Calculated properties

Formula  Case  Theory  Remark  Transition level above valence band of monolayer WS2 (+1/-1) [eV]
O vacancy plus N close to the interface between amorphous HfO$_2$ and a WS$_2$ monolayer  1.1 Å into the a-HfO$_2$ from interface 1  HSE06+D3(BJ)  one site in one model; this method missed its lab check  1.65